Computed values

When a surface Ti atom (bonded to 5 N, and to N of the adsorbate; 0.1 Å below the adsorbate-free surface's top heavy atom; one of 2 alike) beside intact adsorbed SiMe2(NMe2)2 on bare TiN(100) (coverage 0.86 per nm²) is calculated with r²SCAN on r²SCAN+rVV10 geometries, the Bader charge of Ti (ground state) is 1.85 e. When one Ti atom on free-standing monolayer 1H-WS2 with one S vacancy in the upper face (where it lands from above) is calculated with r²SCAN+rVV10, the Bader charge of Ti is 1.16 e, the Hirshfeld moment of Ti is 0.00 μB, the net spin moment is 0 μB and the shortest Ti-W distance is 2.62 Å. We ran DFT-r2SCAN on Ti-site Sc in anatase titanium dioxide (charge -1, atom: Ti with 6 O at 1.91 to 2.01 Å, 3.1 Å from the defect) and found that its Bader charge of Ti (ground state) is 2.32 e and its change in the Bader charge of Ti (from the perfect crystal) is -0.01 e. When an extra Ti atom in amorphous Ti47N33O20 (relaxed from the largest voids, mean over sites) is calculated with DFT-r2SCAN (remark: a learned potential made the glass), the Bader charge of Ti (at the easiest hop's saddle) is 1.62 e, the Bader volume of Ti (at the easiest hop's saddle) is 9.8 Å³, the magnetic moment of Ti (at the easiest hop's saddle) is 0.3 μB and the distance from Ti to its nearest atom (at the easiest hop's saddle) is 1.95 Å. When a surface Ti atom (bonded to 4 Si, and to O of the adsorbate; 0.2 Å above the adsorbate-free surface's top heavy atom) beside reacted O3 (split into 3 × O (on Si and Ti)) on clean C54-TiSi₂(001) (adsorption density 0.64 nm⁻²) is calculated with r²SCAN on r²SCAN+rVV10 geometries (remark: the thin slab distorts; the surface is metastable, as it has a lower form; other products may be lower), the Bader charge of Ti (ground state) is 1.49 e and the Bader charge of Ti (with the core hole, counting its charge) is 1.09 e. When a surface Ti atom (bonded to 5 O; 0.1 Å below the surface's top heavy atom; one of 8 alike) of bare tetragonal SrTiO3(001), TiO2-ended is calculated with r²SCAN on r²SCAN+rVV10 geometries (remark: the real surface's full reconstruction is left out), the Bader charge of Ti (ground state) is 2.25 e and the Bader charge of Ti (with the core hole, counting its charge) is 2.05 e. We ran DFT-r2SCAN on a Ti atom (bonded to 1 O at 1.89 Å and 6 N at 2.07 to 2.33 Å; bonded to the added O; 2.1 Å into the electrode from the electrode's outer plane) at interstitial O (3.2 Å into the electrode from the electrode's outer plane) in a stack of TiN(001)–amorphous HfO₂–TiN(001) junction (remark: one small model of the interface; the stack has a lower, rebuilt form) and found that its Bader charge of Ti (ground state) is 1.89 e. We ran DFT-r2SCAN on migration of the Ti interstitial in MoN (molybdenum mononitride) [Pnma] (lattice constants b < c < a) and found that its Bader charge of Ti (at the transition state) is 1.42 e, its magnetic moment of Ti (at the transition state) is 0.0 μB, its relaxation volume (at the transition state) is 21.1 Å³, its shortest Ti-N distance (at the transition state) is 1.93 Å and its shortest Ti-Mo distance (at the transition state) is 2.36 Å.